DFT results

Crystal  Symmetry  System  Theory  Remark  Result
H3O⁺-mediated Ta–O bond hydrolysis in TaO(OH)2–OTaO(OH)2 (Ta2O5 cluster model) in aqueous solution  -  hydrolysis reaction, 6 additional explicit waters, etchant concentration 1 mol/L  ωB97M-V/SMD//B3LYP-D4  this method missed its lab check; the change with temperature is unreliable; the metal has fewer neighbors than in many solids, so may react far more easily than its film; the metal may hold too few waters; ωB97M-V's barriers on metals are below measured ones; forms with a further bridge, which can be much lower, were left out  largest free energy barrier at 80 °C measured from the reactants or any preceding minimum 105.8 kJ/mol; log10 of the pseudo-first-order Eyring rate constant per bond in s⁻¹ at 80 °C and 1 mol/L etchant -2.8; largest free energy barrier at 160 °C measured from the reactants or any preceding minimum 108.3 kJ/mol; log10 of the pseudo-first-order Eyring rate constant per bond in s⁻¹ at 160 °C and 1 mol/L etchant -0.1
interstitial H in a-InGaZnO4 at a reduced density of 5.24 g/cm³  -  site-averaged value  r2SCAN meta-GGA  a learned potential made the glass; not checked against measurements  lowest single-step proton hopping barrier between O atoms, charge state +1 0.72 eV
amorphous In-Ga-Zn oxide (In:Ga:Zn = 5:1:6)  -  Ga atom (bonded to 5 O; 3.58 Å from the defect) at an O vacancy holding one H (charge -1; as H on metal; the missing O was bonded to 3 In; nearest metals In at 1.9 Å, In at 2.2 Å, In at 2.4 Å, In at 2.5 Å and Ga at 3.6 Å)  r2SCAN meta-GGA  such values missed their lab check; a learned potential made the glass; it may ionize in a larger cell; metals trap two of the electrons, and in HSE06 such forms are almost never as stable as charge +1; includes a lasting rearrangement of the glass  ⁷¹Ga quadrupole coupling constant (C_Q) -25.4 MHz; EFG asymmetry parameter η 0.30
bare copper(111)  -  reaction Ru(dmbd)(CO)3 → Ru(dmbd)(CO)2* + CO* (Ru(dmbd)(CO)3 = tricarbonyl(2,3-dimethylbutadiene)ruthenium) at a full inhibitor layer of ethanol (bound by EtOH → C2H5O* + ½ H2; 4.7 per nm²), 1.48 nm² periodic slab, gas held at 10 Pa  transition-state theory on r²SCAN+rVV10  not checked against measurements; from a constrained structure, not a true saddle; the inhibitors move aside, over an unknown barrier; with estimated vibrations  Arrhenius E_a of the reaction from the adsorbed state at 250 °C 1.08 eV; lg(A/s⁻¹) for the forward reaction of the adsorbed reactant, T = 250 °C 11.1; log10(k/s⁻¹) from the adsorbed state at 250 °C 0.7; log k_b (base 10, backward reaction, s⁻¹) at 250 °C 12.1; log10 of forward reaction events per site per second at 250 °C, disregarding the reverse reaction -10.0
cubic PtBiSe  P2_13  r2SCAN-relaxed structure  r²SCAN + Boltzmann transport with a constant mean free path  this method missed its lab check; the mean Hall coefficient's sign depends on the scattering that is assumed; the bands' parts of the mean Hall coefficient nearly cancel, so unequal scattering could change even its sign  ordinary Hall coefficient for ω_cτ ≪ 1 at 295 K (R_H < 0 for electrons) 2.13 ×10⁻¹⁰ m³/C
free-standing (101) slab of tetragonal (P42/nmc) HfO2 with 6 cation layers  -  indexed on a 3.6 × 3.6 × 5.2 Å cell, bare, doped with 1 Nb for Hf and 1 N for O per 45 Å² cell, dopants in the second cation layer  r²SCAN+rVV10  not checked against measurements; the doped film is only metastable; the k-mesh can miss a band edge  ionisation potential of the dopant-side surface 7.16 eV; ionization energy I of the face farther from the dopants 7.15 eV; electron affinity (E_vac − E_C), near-dopant face 3.61 eV; χ (surface far from the dopants) 3.61 eV; calculated electronic band gap (counting any surface states) 3.5 eV
tetragonal NiScC2  P4/nmm  -  r2SCAN meta-GGA  -  a 3.347 Å; c lattice constant 7.253 Å
the aqueous cleavage of the Si-O bond of Si(C3H7)(OH)2-OSiH3 (a cluster model of a low-k film or a silane's monolayer) by HF  -  3 further explicit waters, etchant at 1 mol/L, associative path  ωB97M-V/SMD//B3LYP-D4  this method missed its lab check  ΔG of the reactant complex vs. separated reactants (25 °C) 20.1 kJ/mol; first transition-state free energy with respect to infinitely separated reactants (silicon–fluorine bond formation and hydrogen transfer, 25 °C) 64.6 kJ/mol; relative Gibbs energy of intermediate 1 (adduct, 25 °C, separated reactants = 0) 58.7 kJ/mol; ΔG(separated reactants → adduct Int2) at 25 °C 45.3 kJ/mol; relative Gibbs energy of the post-reaction complex (25 °C, separated reactants as zero) 10.8 kJ/mol
hexagonal Rh3LuB2  P6/mmm  -  r2SCAN meta-GGA  not checked against measurements  resistivity–mean free path product for transport along a, constant-λ approximation 31.3 ×10⁻¹⁶ Ω m²; ρλ along the c axis at constant λ 5.73 ×10⁻¹⁶ Ω m²; (ρ₀λ)_avg, average over transport directions, constant mean free path 12.6 ×10⁻¹⁶ Ω m²
the gas-phase dissociative ionization e⁻ + InF(NH2) → In(NH2) + F⁺ + 2 e⁻  -  -  ωB97M-V//ωB97X-D3(BJ)  not checked against measurements  thermochemical threshold at 0 K 20.55 eV
dissociation of adsorbed N2 into 2 adsorbed N atoms on W(110)  -  -  RPBE//rev-vdW-DF2  not checked against measurements  ΔE_r (each adsorbed species calculated separately) -2.15 eV
dissociation step *SiFCH3 → *CH3 + *SiF on the (0001) facet of Ru  -  -  harmonic transition-state theory on r²SCAN+rVV10//rev-vdW-DF2  the same calculation in rev-vdW-DF2 missed its lab check on barriers  log10 of the forward rate constant in s⁻¹ at 200 °C 10.2; log10 of the forward rate constant in s⁻¹ at 300 °C 10.5; log10 of the forward rate constant in s⁻¹ at 400 °C 10.8; log10 k_b (s⁻¹ per site, unit coverages) at 300 °C 6.0
amorphous indium gallium zinc oxide with an atomic ratio of In:Ga:Zn = 1:3:6  -  O atom (bonded to 1 In and 3 Zn at 1.97 to 2.10 Å), melt-quench model no. 1, without defects  HSE06 on r²SCAN geometries  such values missed their lab check; a learned potential made the glass; the sign means little, as η is near 1  nuclear quadrupole coupling constant C_Q of ¹⁷O -2.51 MHz
diamond-cubic Ge  Fd-3m  interstitial C, at the measured lattice, charge +1, C2v symmetry, local vibrational mode: the 2nd highest of 2  DFT (PBEsol)  -  ω_harm (64-site cell, 1 k-point) 757 cm-1
amorphous indium gallium oxide with an atomic In:Ga ratio of 1:1  -  O atom (bonded to 3 In and 1 Ga at 1.97 to 2.26 Å), melt-quench model no. 4, without defects  LAK on r²SCAN geometries  such values missed their lab check; a learned potential made the glass  nuclear quadrupole coupling constant C_Q of ¹⁷O 2.19 MHz
SiO2 (amorphous, Si-CH3 surface density 4.1/nm²)  -  reaction C-H* + RuO4 → C-(RuO4·H)*, simulation cell cross-section 1.45 nm²  HSE06-D3(BJ)//r²SCAN+rVV10  r2SCAN+rVV10 missed its lab check on barriers; may include the release of crowding strain; one patch of a glass that a learned potential made; the slab may have a lower form  transition-state energy referenced to the reactants at infinite separation 0.66 eV